With r2SCAN, we obtain for Zn2Au2AgY (space group P-3m1) a width of hyperbolic range of 0.00 eV and a mean interband ε2 from 800 to 2500 nm of 39.